As dangling bond (backed by one As, one Ga and one In) with added O near the interface of Al2O3 on As-terminated In0.5Ga0.5As(001), interface 1 (Al2O3 on the upper As-terminated In0.5Ga0.5As(001) face), 0.9 Å into the In0.5Ga0.5As
functional: HSE06 hybrid DFT
remark: one site in one model; the passivant also bonds to other atoms; this method missed its lab check
a_iso (75As, atom with the most spin, q = 0): 193.1 MHz